Simulation summary

compound, case, theory, remark, result
the gas-phase oxygen transfer RuH2(PF3)3 + N2O → RuH2(O)(PF3)3 + N2, -, ωB97X-D3(BJ), -, "Δ‡S at 298 K and 1 bar (singlet PES, referenced to separated reactants) -131.7 J/(mol K); ΔE_ZPE (singlet TS minus separated reactants) -8.8 kJ mol⁻¹"
the gas-phase protolysis SiH2ClOCH3 + CH3OH → SiH2(OCH3)2 + HCl, -, ωB97X-D3(BJ), -, "Δ‡S at 298 K and 1 bar (singlet PES, referenced to separated reactants) -177.9 J/(mol K); ΔE_ZPE (singlet TS minus separated reactants) 4.9 kJ mol⁻¹"
the gas-phase abstraction Ir(acac)(cod) + CH3 → Ir(cyclo[CH2CH2CHCHCH2CHCHCH])(acac) + CH4, "acac: acetylacetonate, cod: 1,5-cyclooctadiene", ωB97X-D3(BJ), -, "ΔS‡(298 K, 1 bar) relative to separated reactants on the doublet surface -130.7 J/(mol K); zero-point vibrational energy contribution to the enthalpy of activation from separated reactants along the doublet path -3.4 kJ mol⁻¹"
exchange reaction VCl4(g) + Si2H6(g) → VHCl3(g) + SiH3SiH2Cl(g), -, ωB97X-D3(BJ), -, "ΔS‡(298 K, 1 bar) relative to separated reactants on the doublet surface -150.3 J/(mol K); zero-point vibrational energy contribution to the enthalpy of activation from separated reactants along the doublet path 4.5 kJ mol⁻¹"
reaction of Sn(CH3)2F2 with HF to form Sn(CH3)F3 and CH4 in the gas phase, -, ωB97X-D3(BJ), -, "Δ‡S at 298 K and 1 bar (singlet PES, referenced to separated reactants) -142.7 J/(mol K); ΔE_ZPE (singlet TS minus separated reactants) -1.5 kJ mol⁻¹"
the gas-phase protolysis HfCl3F + HF → HfCl2F2 + HCl, -, ωB97X-D3(BJ), -, "Δ‡S at 298 K and 1 bar (singlet PES, referenced to separated reactants) -138.4 J/(mol K); ΔE_ZPE (singlet TS minus separated reactants) -3.5 kJ mol⁻¹"
exchange reaction BCl(CH3)2(g) + Al(CH3)3(g) → B(CH3)3(g) + Al(CH3)2Cl(g), -, ωB97X-D3(BJ), -, "Δ‡S at 298 K and 1 bar (singlet PES, referenced to separated reactants) -194.4 J/(mol K); ΔE_ZPE (singlet TS minus separated reactants) 8.5 kJ mol⁻¹"
gas-phase protolysis Ta((CH3)3CN)(N(CH3)2)3 + H2O2 → Ta((CH3)3CN)(N(CH3)2)2(OOH) + HN(CH3)2, -, ωB97X-D3(BJ), -, "Δ‡S at 298 K and 1 bar (singlet PES, referenced to separated reactants) -184.4 J/(mol K); ΔE_ZPE (singlet TS minus separated reactants) 1.0 kJ mol⁻¹"
the gas-phase oxidative addition TaHCp2 + HF → TaH2Cp2F, -, ωB97X-D3(BJ), -, "Δ‡S at 298 K and 1 bar (singlet PES, referenced to separated reactants) -158.3 J/(mol K); ΔE_ZPE (singlet TS minus separated reactants) 1.1 kJ mol⁻¹"
exchange reaction SiH2I2(g) + BCl3(g) → SiHClI2(g) + BHCl2(g), -, ωB97X-D3(BJ), -, "Δ‡S at 298 K and 1 bar (singlet PES, referenced to separated reactants) -169.7 J/(mol K); ΔE_ZPE (singlet TS minus separated reactants) 5.7 kJ mol⁻¹"
gas-phase reaction between CrO2Cl2 and CH3 yielding CrO2Cl and CH3Cl by abstraction, -, ωB97X-D3(BJ), -, "ΔS‡(298 K, 1 bar) relative to separated reactants on the doublet surface -110.8 J/(mol K); zero-point vibrational energy contribution to the enthalpy of activation from separated reactants along the doublet path 5.6 kJ mol⁻¹"
gas-phase reaction Ru(acac)2(CO) + SiH3OH → RuH(OSiH3)(acac)2(CO), "second reactant: a molecular model of a lone silanol, in its smallest model; surface modeled: silica; acac: acetylacetonate", ωB97X-D3(BJ), -, "Δ‡S at 298 K and 1 bar (singlet PES, referenced to separated reactants) -185.5 J/(mol K); ΔE_ZPE (singlet TS minus separated reactants) -1.5 kJ mol⁻¹"
gas-phase protolysis Sc(Me-amd)3 + N2H4 → Sc(Me-amd)2(NH2NH) + HMe-amd, "HMe-amd: N,N'-dimethylacetamidine, Me-amd: N,N'-dimethylacetamidinate", ωB97X-D3(BJ), -, "Δ‡S at 298 K and 1 bar (singlet PES, referenced to separated reactants) -193.1 J/(mol K); ΔE_ZPE (singlet TS minus separated reactants) -4.1 kJ mol⁻¹"
gas-phase reaction between WO2Cl2 and GeH3 yielding WO2Cl and GeH3Cl by abstraction, -, ωB97X-D3(BJ), -, "ΔS‡(298 K, 1 bar) relative to separated reactants on the doublet surface -147.8 J/(mol K); zero-point vibrational energy contribution to the enthalpy of activation from separated reactants along the doublet path 7.8 kJ mol⁻¹"
protonolysis reaction Co(CH2CHCH2)(CO)3 + (CH3)3CNH2 → Co((CH3)3CNH)(CO)3 + CH3CHCH2 in the gas phase, -, ωB97X-D3(BJ), -, transition-state entropy relative to the separated reactants at 298 K and 1 bar for the triplet pathway -145.1 J/(mol K); ΔZPVE from separated reactants to the transition state on the triplet PES -20.8 kJ mol⁻¹
the gas-phase protolysis Pt(CH3)3Cp + CH3C(O)OH → Pt(CH3C(O)O)(CH3)2Cp + CH4, -, ωB97X-D3(BJ), -, "Δ‡S at 298 K and 1 bar (singlet PES, referenced to separated reactants) -188.6 J/(mol K); ΔE_ZPE (singlet TS minus separated reactants) -9.6 kJ mol⁻¹"
gas-phase abstraction Rh(acac)3 + CH3 → Rh(CH3C(O)CHC(CH2)O)(acac)2 + CH4, acac: acetylacetonate, ωB97X-D3(BJ), -, "ΔS‡(298 K, 1 bar) relative to separated reactants on the doublet surface -134.3 J/(mol K); zero-point vibrational energy contribution to the enthalpy of activation from separated reactants along the doublet path -1.7 kJ mol⁻¹"
the gas-phase silylation CuI + Si2Cl6 → Cu(SiCl3) + SiCl3I, -, ωB97X-D3(BJ), -, "Δ‡S at 298 K and 1 bar (singlet PES, referenced to separated reactants) -166.2 J/(mol K); ΔE_ZPE (singlet TS minus separated reactants) 1.4 kJ mol⁻¹"
the gas-phase protolysis Ti(CH3)Cl3 + H2O2 → Ti(CH3)(OOH)Cl2 + HCl, -, ωB97X-D3(BJ), -, "Δ‡S at 298 K and 1 bar (singlet PES, referenced to separated reactants) -169.3 J/(mol K); ΔE_ZPE (singlet TS minus separated reactants) -5.6 kJ mol⁻¹"
insertion channel of the gas-phase SiHCl + Sn(CH3)4 reaction leading to Sn(SiHClCH3)(CH3)3, -, ωB97X-D3(BJ), -, "Δ‡S at 298 K and 1 bar (singlet PES, referenced to separated reactants) -162.5 J/(mol K); ΔE_ZPE (singlet TS minus separated reactants) 7.1 kJ mol⁻¹"
the gas-phase abstraction SiH2I2 + Br → SiHI2 + HBr, -, ωB97X-D3(BJ), -, "ΔS‡(298 K, 1 bar) relative to separated reactants on the doublet surface -102.1 J/(mol K); zero-point vibrational energy contribution to the enthalpy of activation from separated reactants along the doublet path -14.2 kJ mol⁻¹"
the gas-phase abstraction CoH(PF3)4 + H → Co(PF3)4 + H2, -, ωB97X-D3(BJ), -, "ΔS‡(298 K, 1 bar) relative to separated reactants on the doublet surface -66.0 J/(mol K); zero-point vibrational energy contribution to the enthalpy of activation from separated reactants along the doublet path 8.4 kJ mol⁻¹"
O-transfer channel of the gas-phase IrCl3 + N2O reaction leading to IrOCl3 + N2, -, ωB97X-D3(BJ), -, "Δ‡S at 298 K and 1 bar (singlet PES, referenced to separated reactants) -147.2 J/(mol K); ΔE_ZPE (singlet TS minus separated reactants) -5.1 kJ mol⁻¹"
the gas-phase protolysis Ti(N(CH3)2)2Cl2 + HCl → Ti(N(CH3)2)Cl3 + HN(CH3)2, -, ωB97X-D3(BJ), -, "Δ‡S at 298 K and 1 bar (singlet PES, referenced to separated reactants) -146.1 J/(mol K); ΔE_ZPE (singlet TS minus separated reactants) 1.9 kJ mol⁻¹"
gas-phase ligand exchange Ti(N(CH3)2)3Cp + Al(CH3)3 → Ti(N(CH3)2)2(CH3)Cp + Al(N(CH3)2)(CH3)2, -, ωB97X-D3(BJ), -, "Δ‡S at 298 K and 1 bar (singlet PES, referenced to separated reactants) -251.4 J/(mol K); ΔE_ZPE (singlet TS minus separated reactants) 16.2 kJ mol⁻¹"
gas-phase oxidative addition MoCp2 + GeH4 → MoH(GeH3)Cp2, -, ωB97X-D3(BJ), spin-contaminated, "Δ‡S at 298 K and 1 bar (singlet PES, referenced to separated reactants) -130.9 J/(mol K); ΔE_ZPE (singlet TS minus separated reactants) 4.2 kJ mol⁻¹"
vapor-phase oxidative addition (OA) step CoH(PF3)3 + NH3 → CoH2(NH2)(PF3)3, -, ωB97X-D3(BJ), -, "activation entropy at 298 K and 1 bar (from separated reactants, quintet path) -122.1 J/(mol K); zero-point contribution to the activation enthalpy (from separated reactants, quintet path) -16.7 kJ/mol"
exchange reaction Si(CH2CH3)2(CH3)2(g) + Zn(C2H5)2(g) → Si(CH2CH3)3(CH3)(g) + Zn(C2H5)(CH3)(g), -, ωB97X-D3(BJ), -, "Δ‡S at 298 K and 1 bar (singlet PES, referenced to separated reactants) -217.7 J/(mol K); ΔE_ZPE (singlet TS minus separated reactants) 6.1 kJ mol⁻¹"
the gas-phase protolysis SiH2ClNH2 + NH3 → SiH2(NH2)2 + HCl, -, ωB97X-D3(BJ), -, "Δ‡S at 298 K and 1 bar (singlet PES, referenced to separated reactants) -154.4 J/(mol K); ΔE_ZPE (singlet TS minus separated reactants) 9.8 kJ mol⁻¹"
gas-phase silylation Cu(iPr-amd) + SiHCl3 → Cu(SiCl3) + HiPr-amd, "HiPr-amd: N,N'-diisopropylacetamidine, iPr-amd: N,N'-diisopropylacetamidinate", ωB97X-D3(BJ), -, "Δ‡S at 298 K and 1 bar (singlet PES, referenced to separated reactants) -183.6 J/(mol K); ΔE_ZPE (singlet TS minus separated reactants) -3.4 kJ mol⁻¹"
gas-phase abstraction Ru(dmbd)(CO)3 + Br → Ru(CH3C(CH2)C(CH2)CH2)(CO)3 + HBr, "dmbd: 2,3-dimethylbutadiene", ωB97X-D3(BJ), -, "ΔS‡(298 K, 1 bar) relative to separated reactants on the doublet surface -124.0 J/(mol K); zero-point vibrational energy contribution to the enthalpy of activation from separated reactants along the doublet path -19.3 kJ mol⁻¹"